First-principles data

thermal ALD growth of Ir on Ir(111) from alternating pulses of [Ir(Me-amd)(CO)2] and N2O, doses: 10 Pa for 2 s then 100 Pa for 10 s, with 5 s purges, Me-amd: N,N'-dimethylacetamidinate / a mean-field microkinetic model on optB88-vdW//rev-vdW-DF2 (worse than guessing on published processes) (remark: this model missed its lab check; the model has no sink for the precursor's carbon, so any that stays limits growth; unlimited, CVD-like growth from an endless supply of gas, with solid C favoured; the outcome rests on a by-product's vapour pressure, which is very unsure) / net Ir growth per cycle (400 °C): 410 atoms/nm²
O interstitial at the asymmetric Σ27 (1 -4 1)/(-11 -4 5) grain boundary in fcc Cu (35.4° misorientation), site 65 of 91, sorted from most to least stable with an ML potential, 1.23 solute atoms nm⁻² / r2SCAN + Landauer transport (remark: this method missed its lab check on pure metals' clean boundaries) / specific resistance added to the clean boundary's: 0.143 fΩ m² / specific resistance: 0.310 fΩ m² / mean electron reflection probability: 25.9 % / Landauer conductance per area: 0.8375 ×10¹⁵ S/m²
clean monoclinic ZrO2(-111), ordered monolayer of the thiol C10H5F17S (R-SH → RS* + H*, R = 1H,1H,2H,2H-perfluorodecyl, H* on a surface anion), 3.38 molecules per square nanometre, with 3 in the computational cell / optB88-vdW on rev-vdW-DF2 geometries (remark: this kind of calculation missed its lab check; such changes were mostly too negative; protons moved, so the layer isn't quite the equation's product) / change in work function on coating (the step in the vacuum level, with no band bending): 0.42 eV
InGaZnO4 (amorphous, low density, 4.75 g/cm³), In atom (neighbours O at 1.98, 2.03, 2.09 and 2.21 Å; nearest metal Zn at 2.91 Å; 2.33 Å from the defect) at an O vacancy (charge +1; the missing O was bonded to 2 In and 1 Ga; nearest metals Ga at 1.7 Å, In at 2.0 Å, In at 2.3 Å, Ga at 3.3 Å and Zn at 3.8 Å) / LAK on r2SCAN geometries (remark: not checked against measurements; a learned potential made the glass; the isotropic part lacks core polarization; this form is never the stable one in HSE06) / isotropic ¹¹⁵In hyperfine coupling: 37.0 MHz / principal ¹¹⁵In hyperfine value (smallest in size): 28.0 MHz / principal ¹¹⁵In hyperfine value (middle in size): 33.0 MHz / principal ¹¹⁵In hyperfine value (largest in size): 49.0 MHz
densified SiO2 glass, one NH3 molecule, diffusion bottleneck of a single cell, in an Si8O8 ring, centered 1.9 Å from the closest atom of the guest-free glass, closest contact d(H–O) = 1.99 Å / r2SCAN+rVV10 (remark: not checked against measurements; the glass is a bond-switching model) / barrier to permeation (highest point of the easiest path through the glass, relative to the free gas): 0.79 eV / barrier to diffusion (highest point of the easiest path through the glass, relative to the lowest site): 1.40 eV / zero-point correction to the barrier to permeation: 0.14 eV
Cu2O(100) model of the Cu native oxide, with 5.6 bridging OH sites per nm², reaction C2H3O2* + H2O → AcOH + OH* at a full inhibitor layer of acetic acid (bound by AcOH + OH* → C2H3O2* + H2O; 5.6 per nm²), surface cell area 1.43 nm² / rev-vdW-DF2//r2SCAN+rVV10 (remark: r2SCAN+rVV10 missed its lab check on layers' densities and losses; the reference surface relaxed to a lower form; the top comes before the co-reactant splits) / activation barrier (from the adsorbed state): 0.83 eV / transition-state energy (relative to the separated reactants): 0.50 eV
isolated system of one neutral lithium atom and one neutral bromine atom, lowest potential curve found, separated-atom asymptote set to zero / scalar-relativistic Hartree-Fock (remark: not checked against measurements) / interaction energy (0.8 Å apart): 60.34 eV / interaction energy (0.9 Å apart): 41.12 eV / interaction energy (1 Å apart): 28.58 eV / interaction energy (1.1 Å apart): 19.48 eV / interaction energy (1.2 Å apart): 12.67 eV / interaction energy (1.3 Å apart): 7.646 eV
a single Ru adatom on Ta(110) with Cu in a quarter of its top layer / transition-state theory on r2SCAN+rVV10 (remark: not checked against measurements; the added element's arrangement is assumed) / rate per path of hopping in the easiest direction (25 °C): 1.1e-06 s⁻¹ / rate per path of hopping in the easiest direction (100 °C): 0.0056 s⁻¹ / rate per path of hopping in the easiest direction (250 °C): 96 s⁻¹ / rate per path of hopping in the easiest direction (400 °C): 21000 s⁻¹
Li2La2Si3 [Cmcm], r2SCAN structure, axes a < c < b / r2SCAN + spin-orbit coupling + Boltzmann transport with a constant relaxation time (remark: the same calculation in r2SCAN missed its lab check on Hall coefficients for a constant mean free path; the mean Hall coefficient's sign depends on the scattering that is assumed; so anisotropic that a polycrystal's value can lie far from the mean) / ordinary weak-field Hall coefficient at 295 K (negative if electron-like) (field along a): -22.9 ×10⁻¹⁰ m³/C / ordinary weak-field Hall coefficient at 295 K (negative if electron-like) (field along b): 36.3 ×10⁻¹⁰ m³/C / ordinary weak-field Hall coefficient at 295 K (negative if electron-like) (field along c): 25.3 ×10⁻¹⁰ m³/C / ordinary weak-field Hall coefficient at 295 K (negative if electron-like) (averaged over directions): 12.9 ×10⁻¹⁰ m³/C
As DB with three Ga back bonds near the HfO2/(110) GaAs interface, 1.1 Å into the GaAs from interface 2, the lower (110) face of GaAs against HfO2, Fermi level at the VBM of GaAs, against H2 molecules / HISS (remark: one site in one model; not checked against measurements) / formation energy from the H-passivated site (charge +1): 1.43 eV / formation energy from the H-passivated site (charge 0): 0.81 eV / formation energy from the H-passivated site (charge -1): 1.14 eV
surface reaction cyclo[CH2CH2CH2CH2CHCH](ads) → cyclo[CH2CH2CH2CHCHCH](ads) + H(ads) on TiN(100) with mixed N/Ti termination / harmonic transition-state theory on RPBE//rev-vdW-DF2 (remark: the reactant is unbound in this method, so this means little) / log10 of the forward rate constant in s⁻¹ (200 °C): -2.9 / log10 of the forward rate constant in s⁻¹ (300 °C): -0.3 / log10 of the forward rate constant in s⁻¹ (400 °C): 1.5
Rh(acac)(CO)2 adsorbed on Si-terminated MnP-type RhSi(011) (axes b < a < c), acac: acetylacetonate / detailed balance with unit sticking on r2SCAN+rVV10//rev-vdW-DF2 (remark: the same calculation in rev-vdW-DF2 missed its lab check on binding energies) / log10 of the desorption rate constant in s⁻¹ (200 °C): -16.2 / log10 of the desorption rate constant in s⁻¹ (300 °C): -10.2 / log10 of the desorption rate constant in s⁻¹ (400 °C): -6.0
Si, zirconium interstitial defect (Zr_{i}), charge +2, spin 1, about C3v symmetry, nucleus: Si with 4 Si at 2.34 to 2.46 Å and 1 Zr at 2.85 Å, 2.85 Å from the atom with the most spin, mean of 3 alike / hybrid DFT (HSE06) (remark: the isotropic part lacks core polarization) / principal ²⁹Si hyperfine value (smallest in size): 1.30 MHz / principal ²⁹Si hyperfine value (middle in size): 1.91 MHz / principal ²⁹Si hyperfine value (largest in size): -18.5 MHz
reaction TiI4* + Si* → TiI3* + SiI* on Si-terminated C54-TiSi2(111) precovered with 8.8 Si per nm², supercell area of 1.36 nm² / harmonic transition-state theory on RPBE//rev-vdW-DF2 (remark: may be too fast, as any rise to the separated fragments isn't counted) / log10 of the forward rate constant in s⁻¹ (200 °C, per site at unit coverages): 4.4 / log10 of the forward rate constant in s⁻¹ (300 °C, per site at unit coverages): 5.8 / log10 of the forward rate constant in s⁻¹ (400 °C, per site at unit coverages): 6.7
*CH3NH → *CH3N + *H on the Si/Ti-terminated Ti5Si3(0001) facet / harmonic transition-state theory on RPBE//rev-vdW-DF2 (remark: its magnetic state may differ from rev-vdW-DF2's; the program warned about an electronic state) / log10 of the forward rate constant in s⁻¹ (200 °C): 9.9 / log10 of the forward rate constant in s⁻¹ (300 °C): 10.5 / log10 of the forward rate constant in s⁻¹ (400 °C): 10.9
unsupported w-ZnO(11-20) film (P6_3mc, 8 cation layers), clean surface / r2SCAN+rVV10 (remark: this method missed its lab check) / change from the bulk in the spacing between cation layers 1 and 2 (counted from the surface, mean of both faces): -17.4 % / change from the bulk in the spacing between cation layers 2 and 3 (counted from the surface, mean of both faces): 4.8 % / change from the bulk in the spacing between cation layers 3 and 4 (counted from the surface, mean of both faces): -2.1 % / change from the bulk in the spacing between cation layers 4 and 5 (counted from the surface, mean of both faces): 1.8 %